Computed values

## α-alumina in R$\bar{3}$c, Ca at the Al position neighboring a missing O atom, lowest-energy configuration for each charge state
r²SCAN results
remark: not checked against measurements
relaxation volume (charge state +1, electron reservoir at the VBM): 9.5 Å³
Ω$_{rel}$ for q = +1 with E$_F$ at the conduction-band minimum: 17.5 Å³
biaxial strain coefficient of the formation energy ((001) plane, tensile strain positive) in charge state +1, Fermi energy at the valence-band maximum: -214 meV/%
strain derivative of the defect formation energy for uniaxial stress along [100] (tensile strain positive), charge state +1, E$_F$ at the VBM, minimum over defect orientations: -115 meV/%
upper limit over orientations of the formation energy vs. tensile strain slope, uniaxial stress along [100], charge +1, Fermi energy at the valence band edge: -16 meV/%

## wurtzite gallium nitride in P6$_3$mc, Mg at the Ga position neighboring P at the N position, lowest-energy configuration for each charge state
DD-r²SCAN results
remark: the pair may not be bound; not checked against measurements
relaxation volume (charge state -1, electron reservoir at the VBM): 16.6 Å³
Ω$_{rel}$ for q = -1 with E$_F$ at the conduction-band minimum: 10.6 Å³
biaxial strain coefficient of the formation energy ((001) plane, tensile strain positive) in charge state -1, Fermi energy at the valence-band maximum: -339 meV/%
slope of defect formation energy vs. tensile strain, uniaxial stress along [100], charge -1, Fermi level at the valence band edge: -114 meV/%

## rocksalt magnesium oxide, N at the O position neighboring Sc at the Mg position, lowest-energy configuration for each charge state
HSE06 results
remark: not checked against measurements
defect relaxation volume for q = 0: 6.8 Å³
min. slope of formation energy vs. (001) biaxial tensile strain across orientational variants of the defect, charge 0: -99 meV/%
maximum dE_f/dε over defect orientations for biaxial tensile strain in the (001) plane, charge state 0: -90 meV/%
lowest slope of formation energy vs. tensile strain among defect orientations, uniaxial stress along [110], charge 0: -47 meV/%
rate of change of the formation energy with uniaxial-stress tensile strain along [110], q = 0, highest value over orientations: -43 meV/%

## rutile SnO2 in P42/mnm, N on O's site next to Sb on Sn's site, in its lowest form at each charge
r²SCAN results
remark: not checked against measurements
defect relaxation volume for q = 0: -0.3 Å³
dE_f/dε for biaxial strain in the (001) plane, tension positive, q = 0: 1 meV/%
strain derivative of the defect formation energy under uniaxial tension along [100], charge state 0: 0 meV/%

## monoclinic zirconia, C at the O position neighboring Ga at the Zr position, lowest-energy configuration for each charge state
HSE06 results
remark: not checked against measurements
relaxation volume (charge state -3, electron reservoir at the VBM): 8.2 Å³
Ω$_{rel}$ for q = -3 with E$_F$ at the conduction-band minimum: 10.0 Å³
biaxial strain coefficient of the formation energy ((001) plane, tensile strain positive) in charge state -3, Fermi energy at the valence-band maximum: -206 meV/%
slope of defect formation energy vs. tensile strain, uniaxial stress along [100], charge -3, Fermi level at the valence band edge: -185 meV/%

## 3C-silicon carbide in F$\bar{4}$3m, Pt at the Si position, lowest-energy configuration for each charge state
DD-r²SCAN results
remark: the spin is unsure; not checked against measurements
relaxation volume (charge state -1, electron reservoir at the VBM): 7.7 Å³
Ω$_{rel}$ for q = -1 with E$_F$ at the conduction-band minimum: 8.0 Å³
biaxial strain coefficient of the formation energy ((001) plane, tensile strain positive) in charge state -1, Fermi energy at the valence-band maximum: -152 meV/%
slope of defect formation energy vs. tensile strain, uniaxial stress along [110], charge -1, Fermi level at the valence band edge: -80 meV/%

## diamond cubic silicon in Fd$\bar{3}$m, substitutional Au neighboring interstitial H, lowest-energy configuration for each charge state
HSE06 results
remark: the spin is unsure
defect relaxation volume for q = 0: 6.6 Å³
min. slope of formation energy vs. (001) biaxial tensile strain across orientational variants of the defect, charge 0: -108 meV/%
maximum dE_f/dε over defect orientations for biaxial tensile strain in the (001) plane, charge state 0: -23 meV/%
lowest slope of formation energy vs. tensile strain among defect orientations, uniaxial stress along [110], charge 0: -91 meV/%
rate of change of the formation energy with uniaxial-stress tensile strain along [110], q = 0, highest value over orientations: -4 meV/%

## zincblende gallium arsenide, antisite Ga on the As sublattice neighboring O at the As position, lowest-energy configuration for each charge state
r²SCAN results
remark: the spin is unsure
relaxation volume (charge state +1, electron reservoir at the VBM): -9.3 Å³
Ω$_{rel}$ for q = +1 with E$_F$ at the conduction-band minimum: 8.5 Å³
biaxial strain coefficient of the defect formation energy ((001) plane, tensile positive), lowest value over all orientations, charge state +1, Fermi energy at the valence-band edge: -22 meV/%
upper bound over defect orientations of the formation energy change per unit tensile biaxial strain in the (001) plane, charge +1, Fermi level at VBM: 88 meV/%
strain derivative of the defect formation energy for uniaxial stress along [110] (tensile strain positive), charge state +1, E$_F$ at the VBM, minimum over defect orientations: -50 meV/%
upper limit over orientations of the formation energy vs. tensile strain slope, uniaxial stress along [110], charge +1, Fermi energy at the valence band edge: 108 meV/%